{"compound": "CsBiF6", "space_group": "R-3", "method": "G0W0 from r2SCAN (with r2SCAN's spin-orbit coupling added)", "theoretical G0W0+SOC direct band gap [eV]": 7.69, "theoretical offset of the smallest direct gap above the band gap in G0W0 with SOC [eV]": 0.17}
{"compound": "Sr3Mg3Te2O12", "space_group": "Ia-3d", "method": "HSE06", "theoretical bandgap [eV]": 4.86}
{"compound": "BaSrIr", "space_group": "P2_1/m, no. 11", "method": "vdW-DF-cx", "energy barrier for interlayer sliding [meV Å⁻²]": 1.87, "interlayer sliding barrier (at the harder gap if there are two) [meV Å⁻²]": 1.87}
{"compound": "AlIr2O6", "space_group": "P2_1/c, no. 14", "system": "(011) surface plane", "method": "r2SCAN", "work function Φ [eV]": 6.02}
{"compound": "Ca2La3N4", "space_group": "C2/m, no. 12", "system": "(101) surface plane", "method": "r2SCAN", "work function Φ [eV]": 2.49}
{"compound": "NaCl-type manganese mononitride", "system": "(110) surface plane", "method": "r2SCAN", "remark": "on (110), O next to Mn, H to N", "E_ads(dissociated H2O, adjacent fragments, r2SCAN) [eV]": -1.03}
{"compound": "SiC", "space_group": "R3m", "system": "start: r²SCAN", "method": "GW (G0W0 from r2SCAN)", "theoretical bandgap [eV]": 3.24, "experimental value": "SiC (8H, P63mc): band gap = 2.86 eV (indirect, exciton gap)"}
{"compound": "Ti2TaC2N", "space_group": "P6_3/mmc, no. 194", "method": "r2SCAN", "lowest Drude plasma frequency in any crystal direction [eV]": 1.84, "maximum directional plasma frequency ωp,max [eV]": 2.58, "plasma frequency ωp along a [eV]": 2.58, "intraband plasma frequency for b-axis polarisation [eV]": 2.58, "ωp (E ∥ c) [eV]": 1.84, "rms Fermi velocity [10⁵ m/s]": 3.95}